| crystal | space group | system | method | remark | result |
|---|---|---|---|---|---|
| VPt3 | P63/mmc | Cu substituting for Pt, 1 in 18 | HISS | doubtful: the cells may be in different spin or electronic states, so their differences needn't come from the stated change | mean density of states in a window of roughly ±0.4 eV centred on E$_F$ 0.451 states/eV per atom; spin polarisation of the electronic states near the Fermi level 25.36 %; M$_{tot}$ per cell 9.585 μ_B; highest spin magnetic moment among all atomic sites 1.947 μ_B |
| ScIr2Ga4 | R-3m | - | DFT-r2SCAN | - | mean density of states in a window of roughly ±0.2 eV centred on E$_F$ 0.419 states/eV per atom |
| TiMoC | - | (11-20) surface slab, ≈8 Å thick, Ti → Hf substitution at the outermost Ti sites | DFT-PBEsol | - | WF 3.4 eV |
| trigonal Sc$_6$Ag$_5$AuAl$_6$ | P3, No. 143 | - | DFT-HSE06 | - | average volume per atom 19 A^3/atom |
| cubic Mg$_7$In | Fm-3m, No. 225 | tin at the indium position (Sn$_{In}$), site fraction 1/8 | DFT-PBEsol | - | mean density of states in a window of roughly ±0.4 eV centred on E$_F$ 0.417 states/eV per atom |
| orthorhombic In$_2$SnMoO$_8$ | Cmmm, No. 65 | neutral vacant indium site (Va$_{In}$), 24 atoms per supercell | DFT-r2SCAN | - | M$_{tot}$ per cell 3 μ_B; highest spin magnetic moment among all atomic sites 0.636 μ_B |
| tetragonal FrNa$_2$SbS$_4$ | I-42m, No. 121 | - | r2SCAN+rVV10 | - | average volume per atom 30 A^3/atom |
| orthorhombic Cu$_2$HgSiSe$_2$Te$_2$ | Fmm2, No. 42 | - | DFT-HSE06 | - | theoretical largest gap near E$_F$ 0.736 eV; theoretical energy separation between the highest filled and lowest empty states 0.736 eV |
| orthorhombic HfMoN$_2$ | Pnma, No. 62 | - | DFT-HSE06 | doubtful: it includes the strain energy of another functional's geometry | E$_{form}$ -1.2 eV/atom |
| Ruddlesden-Popper dibarium stannate | - | carbon at the oxygen position (C$_{O}$) (next to 1 Sn), site fraction 1/20 | DFT-PBEsol | - | energy of substitution 8.1 eV |
| Ba2SrHf2O7 | I4/mmm | neutral Ba vacancy, 24-atom cell | DFT-r2SCAN | - | M$_{tot}$ per cell 2 μ_B; highest spin magnetic moment among all atomic sites 0.272 μ_B |
| MgSc3Au2 | P4/mmm | - | DFT-r2SCAN | - | mean density of states in a window of roughly ±0.2 eV centred on E$_F$ 0.756 states/eV per atom |
| tetragonal MgAgBi | P4/nmm, No. 129 | selenium at the bismuth position (Se$_{Bi}$), site fraction 1/8 | DFT-HSE06 | - | mean density of states in a window of roughly ±0.4 eV centred on E$_F$ 0.196 states/eV per atom |
| Fe2AlSi | Pm-3m | neutral Si vacancy (site 1 of 2), 32-atom cell, from the pure elements | TM | doubtful: it includes the strain energy of another functional's geometry | E$_f$ 3.2 eV |
| YPdAuAg | I-4m2 | neutral Y vacancy, 32-atom cell, from the pure elements | DFT-PBEsol | - | E$_f$ 3.1 eV |
| tetragonal CsCu$_4$Se$_3$ | P4/mmm, No. 123 | neutral vacant cesium site (Va$_{Cs}$), 32-atom supercell, elemental reference states | PET-MAD-S 1.6 (machine-learned potential) | - | E$_f$ 2.3 eV |
| monoclinic Ti$_4$NbAl$_5$ | Cm, No. 8 | neutral niobium self-interstitial (Nb$_{i}$), 30 atoms per supercell | DFT-HSE06 | doubtful: a label or description may not fit the structure that was computed | mean density of states in a window of roughly ±0.4 eV centred on E$_F$ 0.513 states/eV per atom |
| rhombohedral Au$_2$SnSb(11-20) surface | R3m, No. 160 | 6.2 Å slab | DFT-HSE06 | doubtful: it includes the strain energy of another functional's geometry | γ$_{surf}$ 0.5 J m⁻² |
| monoclinic KH$_3$Cu$_2$P$_2$O$_8$F$_2$ | C2/m, No. 12 | neutral vacant oxygen site (Va$_{O}$) (site 2 of 3), 36 atoms per supercell | DFT-PBEsol | - | theoretical largest gap near E$_F$ 2.760 eV; theoretical energy separation between the highest filled and lowest empty states 0.368 eV |
| monoclinic Zr$_2$CoNi | P2$_1$/m, No. 11 | - | EAM (force field) | doubtful: it relaxed to a cell whose proportions differ from the given one's by over 8% | bulk elastic modulus 129 GPa |
| monoclinic ZrTi$_2$Sn$_2$Se$_{10}$ | C2/m, No. 12 | ultrathin sheet, 2L | HISS | - | ionization potential 6.4 eV |
| cubic MgTi$_3$C | Pm-3m, No. 221 | tin at the magnesium position (Sn$_{Mg}$), site fraction 1/8 | HSE12 | - | mean density of states in a window of roughly ±0.4 eV centred on E$_F$ 0.380 states/eV per atom |
| Zr4NbAu3 | P4/mmm | Pd substituting for Au (8-fold site), 1 in 12 | DFT-PBEsol | - | energy of substitution -0.1 eV |
| K2FeCuC6N6 | P-1 | - | PBEsol+DMFT | - | maximum dynamically screened moment of a d shell in the paramagnetic state 0.731 μ_B; largest instantaneous d-electron local moment 0.891 μ_B |
| CaIr2In7 | I4/mmm | (100) surface, 4.6 Å film | DFT-HSE06 | - | WF 3.8 eV |
| tetragonal NaLiBa$_2$H$_6$ | P4/mmm, No. 123 | neutral sodium-on-lithium antisite defect (Na$_{Li}$), 40 atoms per supercell | DFT-PBEsol | - | theoretical largest gap near E$_F$ 2.001 eV; theoretical energy separation between the highest filled and lowest empty states 2.001 eV |
| tetragonal Au$_9$CuIn$_2$ | P4/mmm, No. 123 | nickel at the gold position (Ni$_{Au}$) (site 3 of 4), site fraction 1/18 | DFT-HSE06 | - | energy of substitution 0.2 eV |
| rhombohedral Sc$_4$In$_3$N$_7$ | R3, No. 146 | carbon at the nitrogen position (C$_{N}$) (site 2 of 3), site fraction 1/14 | DFT-r2SCAN | - | energy of substitution 3.8 eV |
| MgZrPd2 | P4/mmm | (110) surface, 6.8 Å film | PET-OMAD-S (machine-learned potential) | - | γ$_{surf}$ 1.3 J m⁻² |
| orthorhombic V$_2$Rh$_3$(110) surface | Immm, No. 71 | 6.5 Å slab | DFT-PBEsol | - | WF 4.9 eV |
| triclinic PbGeSi$_{14}$C$_4$ | P1, No. 1 | - | GFN1-xTB (tight binding) | doubtful: so small a gap may close between the k-points | theoretical energy gap 0.0 eV |
| orthorhombic KNOF$_2$(100) surface | Pnma, No. 62 | 13.8 Å slab | DFT-HSE06 | - | theoretical energy gap 4.8 eV |